With DFT-LDA, we obtain for a (001) surface slab of indium phosphide InP (around 14 angstroms thick, outermost indium swapped out for gallium) an E_vac − EF of 5.2 eV. With PBE+D3, we obtain for the indium gallium arsenide InGaAs2 (space group Amm2) a theoretical E_gap (HOMO-LUMO) of 0.000 eV.